Calculated properties

We ran DFT (r2SCAN) on Sc5TiP6 in C2/m and found that its reflectance (450 nm) is 42 %, its reflectance (550 nm) is 43 %, its reflectance (633 nm) is 43 % and its reflectance (650 nm) is 42 %.
When Bi2YLi3 in P-3m1 is calculated with DFT (r2SCAN), the reflectance (450 nm) is 45 %, the reflectance (550 nm) is 42 %, the reflectance (633 nm) is 46 % and the reflectance (650 nm) is 47 %.
When Bi4GaBa2 in I4/mmm is calculated with r2SCAN+rVV10, the reflectance (450 nm) is 63 %, the reflectance (550 nm) is 64 %, the reflectance (633 nm) is 69 % and the reflectance (650 nm) is 70 %.
We ran DFT (r2SCAN) on AlGaCuSr in R3m and found that its reflectance (450 nm) is 48 %, its reflectance (550 nm) is 42 %, its reflectance (633 nm) is 47 % and its reflectance (650 nm) is 48 %.
When La3Ni2Zn7 in R-3m is calculated with DFT (r2SCAN), the reflectance (450 nm) is 60 %, the reflectance (550 nm) is 64 %, the reflectance (633 nm) is 62 % and the reflectance (650 nm) is 62 %.
When Hg2LiI in Cmcm is calculated with r2SCAN+rVV10, the reflectance (450 nm) is 49 %, the reflectance (550 nm) is 49 %, the reflectance (633 nm) is 48 % and the reflectance (650 nm) is 47 %.
We ran DFT (r2SCAN) on SnRh2Ca in P4/mmm and found that its reflectance (450 nm) is 46 %, its reflectance (550 nm) is 60 %, its reflectance (633 nm) is 55 % and its reflectance (650 nm) is 54 %.
When InCu4Mg in F-43m is calculated with DFT (r2SCAN), the reflectance (450 nm) is 67 %, the reflectance (550 nm) is 66 %, the reflectance (633 nm) is 61 % and the reflectance (650 nm) is 58 %.
When Pd4Mg7Ca3 in C2/m is calculated with DFT (r2SCAN), the reflectance (450 nm) is 67 %, the reflectance (550 nm) is 78 %, the reflectance (633 nm) is 80 % and the reflectance (650 nm) is 81 %.
When AuCu5 in P4/mmm is calculated with DFT (r2SCAN), the reflectance (450 nm) is 59 %, the reflectance (550 nm) is 66 %, the reflectance (633 nm) is 70 % and the reflectance (650 nm) is 72 %.
We ran DFT (r2SCAN) on GdAu2 in I4/mmm and found that its reflectance (450 nm) is 48 %, its reflectance (550 nm) is 48 %, its reflectance (633 nm) is 47 % and its reflectance (650 nm) is 48 %.
When Co2Bi2O7 in Fd-3m is calculated with r2SCAN+U, the reflectance (450 nm) is 21 %, the reflectance (550 nm) is 21 %, the reflectance (633 nm) is 38 % and the reflectance (650 nm) is 40 %.
When Ca2Rh5B2Sb in P4/mbm is calculated with DFT (r2SCAN), the reflectance (450 nm) is 44 %, the reflectance (550 nm) is 51 %, the reflectance (633 nm) is 48 % and the reflectance (650 nm) is 47 %.
When Ni9La3Si2 in Immm is calculated with DFT (r2SCAN), the reflectance (450 nm) is 51 %, the reflectance (550 nm) is 58 %, the reflectance (633 nm) is 59 % and the reflectance (650 nm) is 59 %.
We ran DFT (r2SCAN) on Sc6P3TeS2 in C2/m and found that its reflectance (450 nm) is 32 %, its reflectance (550 nm) is 28 %, its reflectance (633 nm) is 26 % and its reflectance (650 nm) is 26 %.
When Mn2Pu in R-3m is calculated with DFT (r2SCAN), the reflectance (450 nm) is 52 %, the reflectance (550 nm) is 60 %, the reflectance (633 nm) is 62 % and the reflectance (650 nm) is 62 %.
We ran DFT (r2SCAN) on LaCu2Al5 in Immm and found that its reflectance (450 nm) is 62 %, its reflectance (550 nm) is 63 %, its reflectance (633 nm) is 61 % and its reflectance (650 nm) is 60 %.
When Ga5Ir6Hf in Immm is calculated with DFT (r2SCAN), the reflectance (450 nm) is 45 %, the reflectance (550 nm) is 49 %, the reflectance (633 nm) is 52 % and the reflectance (650 nm) is 53 %.
When CuPdNiTi in I-4m2 is calculated with DFT (r2SCAN), the reflectance (450 nm) is 56 %, the reflectance (550 nm) is 57 %, the reflectance (633 nm) is 57 % and the reflectance (650 nm) is 58 %.
When AmOBr in P4/nmm is calculated with DFT (r2SCAN), the reflectance (450 nm) is 15 %, the reflectance (550 nm) is 14 %, the reflectance (633 nm) is 12 % and the reflectance (650 nm) is 12 %.
We ran DFT (r2SCAN) on La3YMg4 in P4/mmm and found that its reflectance (450 nm) is 58 %, its reflectance (550 nm) is 56 %, its reflectance (633 nm) is 64 % and its reflectance (650 nm) is 64 %.
We ran DFT (r2SCAN) on Ti5Ru4Ga in P4/mmm and found that its reflectance (450 nm) is 59 %, its reflectance (550 nm) is 58 %, its reflectance (633 nm) is 57 % and its reflectance (650 nm) is 57 %.
We ran DFT (r2SCAN) on Ni9GaAl2 in P4/mmm and found that its reflectance (450 nm) is 61 %, its reflectance (550 nm) is 66 %, its reflectance (633 nm) is 68 % and its reflectance (650 nm) is 68 %.
When Cr3Ta2Ge in R-3m is calculated with DFT (r2SCAN), the reflectance (450 nm) is 56 %, the reflectance (550 nm) is 59 %, the reflectance (633 nm) is 59 % and the reflectance (650 nm) is 59 %.